Computed values

Y3Ni2Sn4 in C2/m, monoclinic by r²SCAN → 4d-projected local density of states at the Fermi level per eV per yttrium atom 0.62, 3d-projected local density of states at the Fermi level per eV per nickel atom 0.71, 5s-projected local density of states at the Fermi level per eV per tin atom 0.018, 5p-projected local density of states at the Fermi level per eV per tin atom 0.26
Ir4CuAl5 in P4/mmm, tetragonal by r²SCAN → 5d-projected local density of states at the Fermi level per eV per iridium atom 0.30, 3d-projected local density of states at the Fermi level per eV per copper atom 0.047, 3p-projected local density of states at the Fermi level per eV per aluminum atom 0.067
YbPd2As2 in I4/mmm, tetragonal by r²SCAN → 5d-projected local density of states at the Fermi level per eV per ytterbium atom 0.27, 4f-projected local density of states at the Fermi level per eV per ytterbium atom 0.82, 4d-projected local density of states at the Fermi level per eV per palladium atom 0.27, 4s-projected local density of states at the Fermi level per eV per arsenic atom 0.043, 4p-projected local density of states at the Fermi level per eV per arsenic atom 0.29
MgRh3Al2 in P4/mmm, tetragonal by r²SCAN → 4d-projected local density of states at the Fermi level per eV per rhodium atom 0.27, 3p-projected local density of states at the Fermi level per eV per aluminum atom 0.11
Sr6Ag2In in Immm, orthorhombic by r²SCAN → 4d-projected local density of states at the Fermi level per eV per strontium atom 0.62, 4d-projected local density of states at the Fermi level per eV per silver atom 0.027, 5s-projected local density of states at the Fermi level per eV per indium atom 0.017, 5p-projected local density of states at the Fermi level per eV per indium atom 1.08
Zr8Al in I4/mmm, tetragonal by r²SCAN → 4d-projected local density of states at the Fermi level per eV per zirconium atom 0.89, 3p-projected local density of states at the Fermi level per eV per aluminum atom 0.29
Sr2CeBiO6 in P2_1/c, monoclinic by r²SCAN → 4d-projected local density of states at the Fermi level per eV per strontium atom 0.023, 5d-projected local density of states at the Fermi level per eV per cerium atom 0.13, 4f-projected local density of states at the Fermi level per eV per cerium atom 0.88, 6s-projected local density of states at the Fermi level per eV per bismuth atom 0.86, 6p-projected local density of states at the Fermi level per eV per bismuth atom 0.005, 2p-projected local density of states at the Fermi level per eV per oxygen atom 0.33
WCoNi in Imm2, orthorhombic by r²SCAN → 5d-projected local density of states at the Fermi level per eV per tungsten atom 0.36, 3d-projected local density of states at the Fermi level per eV per cobalt atom 0.19, 3d-projected local density of states at the Fermi level per eV per nickel atom 0.21
La2Ir4PdGe3 in P-4m2 by r²SCAN → 5d-projected local density of states at the Fermi level per eV per lanthanum atom 0.38, 4f-projected local density of states at the Fermi level per eV per lanthanum atom 0.073, 5d-projected local density of states at the Fermi level per eV per iridium atom 0.39, 4d-projected local density of states at the Fermi level per eV per palladium atom 0.43, 4s-projected local density of states at the Fermi level per eV per germanium atom 0.048, 4p-projected local density of states at the Fermi level per eV per germanium atom 0.27
La5Zn2In5 in C2/m by r²SCAN → 5d-projected local density of states at the Fermi level per eV per lanthanum atom 0.63, 4f-projected local density of states at the Fermi level per eV per lanthanum atom 0.063, 3d-projected local density of states at the Fermi level per eV per zinc atom 0.007, 5s-projected local density of states at the Fermi level per eV per indium atom 0.030, 5p-projected local density of states at the Fermi level per eV per indium atom 0.27
Ca3Ru4Sn4 in I-43m by r²SCAN → 3d-projected local density of states at the Fermi level per eV per calcium atom 0.27, 4d-projected local density of states at the Fermi level per eV per ruthenium atom 1.09, 5s-projected local density of states at the Fermi level per eV per tin atom 0.043, 5p-projected local density of states at the Fermi level per eV per tin atom 0.34
Hf2IrPd in C2/m by r²SCAN → 5d-projected local density of states at the Fermi level per eV per hafnium atom 0.76, 5d-projected local density of states at the Fermi level per eV per iridium atom 0.40, 4d-projected local density of states at the Fermi level per eV per palladium atom 0.13
NiIr3Ga4 in I4/mmm by r²SCAN → 3d-projected local density of states at the Fermi level per eV per nickel atom 0.52, 5d-projected local density of states at the Fermi level per eV per iridium atom 0.28, 4s-projected local density of states at the Fermi level per eV per gallium atom 0.024, 4p-projected local density of states at the Fermi level per eV per gallium atom 0.14
NiRhZnSn in F-43m, cubic by r²SCAN → 3d-projected local density of states at the Fermi level per eV per nickel atom 0.80, 4d-projected local density of states at the Fermi level per eV per rhodium atom 0.79, 3d-projected local density of states at the Fermi level per eV per zinc atom 0.010, 5s-projected local density of states at the Fermi level per eV per tin atom 0.052, 5p-projected local density of states at the Fermi level per eV per tin atom 0.45
Y8Pd2Ag in C2/m, monoclinic by r²SCAN → 4d-projected local density of states at the Fermi level per eV per yttrium atom 1.06, 4d-projected local density of states at the Fermi level per eV per palladium atom 0.17, 4d-projected local density of states at the Fermi level per eV per silver atom 0.097
CaNi2In3 in Cmcm by r²SCAN → 3d-projected local density of states at the Fermi level per eV per calcium atom 0.29, 3d-projected local density of states at the Fermi level per eV per nickel atom 0.59, 5s-projected local density of states at the Fermi level per eV per indium atom 0.043, 5p-projected local density of states at the Fermi level per eV per indium atom 0.32
Fr3Co2Cl8 in R-3m by r2SCAN+U+rVV10 → 3d-projected local density of states at the Fermi level per eV per cobalt atom 2.54, 3p-projected local density of states at the Fermi level per eV per chlorine atom 0.43
Mo2Pt in I4_1/amd, tetragonal by r²SCAN → 4d-projected local density of states at the Fermi level per eV per molybdenum atom 0.97, 5d-projected local density of states at the Fermi level per eV per platinum atom 0.49
La2Au5Al5 in Pmmm by r²SCAN → 5d-projected local density of states at the Fermi level per eV per lanthanum atom 0.57, 4f-projected local density of states at the Fermi level per eV per lanthanum atom 0.092, 5d-projected local density of states at the Fermi level per eV per gold atom 0.068, 3p-projected local density of states at the Fermi level per eV per aluminum atom 0.27
Nb6MnAl2 in P-62m, hexagonal by r²SCAN → 4d-projected local density of states at the Fermi level per eV per niobium atom 0.78, 3d-projected local density of states at the Fermi level per eV per manganese atom 0.85, 3p-projected local density of states at the Fermi level per eV per aluminum atom 0.24
AgMn5I12 in C2/m, monoclinic by r2SCAN+U+rVV10 → 4d-projected local density of states at the Fermi level per eV per silver atom 0.74, 3d-projected local density of states at the Fermi level per eV per manganese atom 0.037, 5p-projected local density of states at the Fermi level per eV per iodine atom 0.38
Ta4CoP in I422, tetragonal by r²SCAN → 5d-projected local density of states at the Fermi level per eV per tantalum atom 0.31, 3d-projected local density of states at the Fermi level per eV per cobalt atom 0.41, 3p-projected local density of states at the Fermi level per eV per phosphorus atom 0.021
Y3MnGa3 in C2/m, monoclinic by r²SCAN → 4d-projected local density of states at the Fermi level per eV per yttrium atom 0.61, 3d-projected local density of states at the Fermi level per eV per manganese atom 0.34, 4s-projected local density of states at the Fermi level per eV per gallium atom 0.013, 4p-projected local density of states at the Fermi level per eV per gallium atom 0.31
Gd3MnI3 in P2_1/m, monoclinic by r2SCAN+rVV10 → 5d-projected local density of states at the Fermi level per eV per gadolinium atom 0.43, 4f-projected local density of states at the Fermi level per eV per gadolinium atom 0.036, 3d-projected local density of states at the Fermi level per eV per manganese atom 0.15, 5p-projected local density of states at the Fermi level per eV per iodine atom 0.038
CaPdPt3B in P6/mmm, hexagonal by r²SCAN → 3d-projected local density of states at the Fermi level per eV per calcium atom 0.15, 4d-projected local density of states at the Fermi level per eV per palladium atom 0.46, 5d-projected local density of states at the Fermi level per eV per platinum atom 0.36, 2p-projected local density of states at the Fermi level per eV per boron atom 0.22
CaY5Au6 in Cmmm, orthorhombic by r²SCAN → 3d-projected local density of states at the Fermi level per eV per calcium atom 0.36, 4d-projected local density of states at the Fermi level per eV per yttrium atom 0.69, 5d-projected local density of states at the Fermi level per eV per gold atom 0.078
Ge2Te2S in Cmc2_1, orthorhombic by r2SCAN+rVV10 → 4s-projected local density of states at the Fermi level per eV per germanium atom 0.16, 4p-projected local density of states at the Fermi level per eV per germanium atom 0.11, 5s-projected local density of states at the Fermi level per eV per tellurium atom 0.017, 5p-projected local density of states at the Fermi level per eV per tellurium atom 0.54, 3p-projected local density of states at the Fermi level per eV per sulfur atom 0.20
K2NpZr2S6 in C2/m, monoclinic by r2SCAN+rVV10 → 6d-projected local density of states at the Fermi level per eV per neptunium atom 0.64, 5f-projected local density of states at the Fermi level per eV per neptunium atom 0.13, 4d-projected local density of states at the Fermi level per eV per zirconium atom 1.25, 3p-projected local density of states at the Fermi level per eV per sulfur atom 0.11
Zr4CoAu in P4/mmm by r²SCAN → 4d-projected local density of states at the Fermi level per eV per zirconium atom 0.47, 3d-projected local density of states at the Fermi level per eV per cobalt atom 0.29, 5d-projected local density of states at the Fermi level per eV per gold atom 0.046
SrSn3 in P4mm, tetragonal by r²SCAN → 4d-projected local density of states at the Fermi level per eV per strontium atom 0.20, 5s-projected local density of states at the Fermi level per eV per tin atom 0.020, 5p-projected local density of states at the Fermi level per eV per tin atom 0.24
AgIr5S8 in F-43m by r²SCAN → 4d-projected local density of states at the Fermi level per eV per silver atom 0.15, 5d-projected local density of states at the Fermi level per eV per iridium atom 0.51, 3p-projected local density of states at the Fermi level per eV per sulfur atom 0.34
GdPtAs in P6_3/mmc, hexagonal by r²SCAN → 5d-projected local density of states at the Fermi level per eV per gadolinium atom 0.28, 4f-projected local density of states at the Fermi level per eV per gadolinium atom 0.018, 5d-projected local density of states at the Fermi level per eV per platinum atom 0.087, 4s-projected local density of states at the Fermi level per eV per arsenic atom 0.009, 4p-projected local density of states at the Fermi level per eV per arsenic atom 0.094